Calculated properties

With transition-state theory on r2SCAN+rVV10, we obtain for the reaction Ru(tmm)(CO)3 → Ru(tmm)(CO)2* + CO (Ru(tmm)(CO)3 = tricarbonyl(trimethylenemethane)ruthenium) at a full inhibitor layer of acetic acid (bound by AcOH + NH2* → C2H3O2* + NH3; 4.3 per nm²) on amorphous Si3N4, surface groups: 4.3 NH2/nm² + 4.3 NH/nm² (1.16 nm² surface unit cell, gas-phase pressure of 10 Pa) (remark: not checked against measurements; a spectator ligand has slipped on or left its metal; from a constrained structure, not a true saddle; its edge-sharing tetrahedra may be unusually reactive; one patch of a glass that a learned potential made; the constraint may raise the top; the slab has a lower form; the true top may be higher; with estimated vibrations) a log10 of the net rate per site in s⁻¹, ignoring competing reactions (150 °C) of -21.1, a log10 of the net rate per site in s⁻¹, ignoring competing reactions (250 °C) of -17.1 and a log10 of the net rate per site in s⁻¹, ignoring competing reactions (350 °C) of -14.4.

Calculations on the reaction WF6 → WF5* + F* at a full inhibitor layer of aniline (bound by aniline → C6H6N* + ½ H2; 4.5 per nm²) on bare TiN(100) (1.78 nm² cell, gas at 10 Pa) with transition-state theory on r2SCAN+rVV10 (remark: not checked against measurements; from a constrained structure, not a true saddle; other bonds change too; the top may be a constrained point on the way into the layer; with estimated vibrations) yield a log10 of the net rate per site in s⁻¹, ignoring competing reactions (250 °C) of -7.9, a log10 of the net rate per site in s⁻¹, ignoring competing reactions (400 °C) of -6.1 and a log10 of the net rate per site in s⁻¹, ignoring competing reactions (550 °C) of -4.8.

Calculations on the reaction O-[C4H12NSi]* + WCl5 → O-WCl4* + [C4H12NSi]Cl at a full inhibitor layer of bis(dimethylamino)dimethylsilane (bound by SiMe2(NMe2)2 + H* → SiC4H12N* + C2H7N; 1.8 per nm²) on a-Al2O3 with a surface OH coverage of 7.2 per nm² (1.11 nm² surface unit cell, gas-phase pressure of 10 Pa) with transition-state theory on optB88-vdW//r2SCAN+rVV10 (remark: not checked against measurements; from a constrained structure, not a true saddle; one patch of a glass that a learned potential made; the slab has a lower form; the true top may be higher; with estimated vibrations) yield a log10 of the net rate per site in s⁻¹, ignoring competing reactions (250 °C) of 3.1, a log10 of the net rate per site in s⁻¹, ignoring competing reactions (400 °C) of 2.2 and a log10 of the net rate per site in s⁻¹, ignoring competing reactions (550 °C) of 1.6.

With transition-state theory on r2SCAN+rVV10, we obtain for the reaction Ru(tmm)(CO)3 → Ru(tmm)(CO)2* + CO* (Ru(tmm)(CO)3 = tricarbonyl(trimethylenemethane)ruthenium) at a full inhibitor layer of aniline (bound by aniline → C6H6N* + ½ H2; 5.4 per nm²) on bare Cu(111) (1.48 nm² cell, gas at 10 Pa) (remark: not checked against measurements; a higher saddle may lie on the way; a surface atom is drawn up, over an unknown barrier; an unconfirmed saddle; the product can fall back, so it assumes a further step that takes 1 s; with estimated vibrations) a log10 of the net rate per site in s⁻¹, ignoring competing reactions (150 °C) of -35.2, a log10 of the net rate per site in s⁻¹, ignoring competing reactions (250 °C) of -31.0 and a log10 of the net rate per site in s⁻¹, ignoring competing reactions (350 °C) of -28.1.